First-principles data

Task: estimate the GGA-PBEsol result for a neutral Cu vacancy defect (VCu) in Cu1 Ir2 Ta1 (P4/mmm) (32-atom cell).
Answer: density of states within about 0.4 eV of the Fermi energy 0.304 states/eV per atom

Task: estimate the GGA-PBEsol result for a C substitutional on N (CN) (next to 4 Hf and 2 W) in Hf1 N2 W3 (P4mm) (1 in 8).
Answer: density of states within about 0.4 eV of the Fermi energy 0.352 states/eV per atom

Q: What does HISS give for Pt8 Sb1 (I4/mmm)?
A: The density of states within about 0.4 eV of the Fermi energy is 0.696 states/eV per atom.

Q: What does r²SCAN+SOC give for La1 Mg2 (P63/mmc)?
A: The density of states within about 0.4 eV of the Fermi energy is 0.964 states/eV per atom.

Q: What does r2SCAN meta-GGA give for CuCd6InO8 (P-42m)?
A: The density of states within about 0.4 eV of the Fermi energy is 0.153 states/eV per atom, the spin polarisation in the vicinity of the Fermi level is -58.14 % and the maximum local spin moment is 0.433 μ_B.

Q: What does GGA-PBEsol give for Rh6PtGa (C2/m)?
A: The density of states within about 0.4 eV of the Fermi energy is 1.215 states/eV per atom.

Q: What does optB88-vdW give for In4 Pd5 Pt4 (P-1)?
A: The density of states within about 0.4 eV of the Fermi energy is 0.431 states/eV per atom.

Q: What does rSCAN give for As1 Sc1 (P63/mmc)?
A: The density of states within about 0.4 eV of the Fermi energy is 0.129 states/eV per atom.